{"compound": "Sc4BBi2(001) surface", "space_group": "I4/mmm, No. 139", "system": "22.4 Å thick", "method": "HSE06", "remark": "doubtful: it includes the strain energy of another functional's geometry", "surface energy [J m⁻²]": 0.53}
{"compound": "NbF4 (niobium(IV) fluoride)", "space_group": "I4/mmm, No. 139", "system": "two-dimensional crystal, thickness of 3 layers", "method": "HSE06+D3(BJ)", "work function φ [eV]": 5.61}
{"compound": "H2Cd2O3", "system": "neutral hydrogen vacancy in a sheet, 28-atom host supercell", "method": "PBEsol", "remark": "doubtful", "work function φ [eV]": 4.55}
{"compound": "Tl4InI5 (thallium indium iodide)", "space_group": "Immm, No. 71", "system": "(010) surface, 13.7 Å thick", "method": "HSE06", "surface energy [J m⁻²]": 0.06}